potassium plutonium zirconium telluride (K₂PuZrTe₄) in P2/m | r2SCAN+rVV10 | formation energy -1.3 eV per atom
Sr3GeSe4 in Pmn21 | r2SCAN+rVV10 | elastic constant (C11) 102 GPa | elastic constant (C12) 11.5 GPa | elastic constant (C13) 11.6 GPa | elastic constant (C22) 99.8 GPa | elastic constant (C23) 13.4 GPa | elastic constant (C33) 99.9 GPa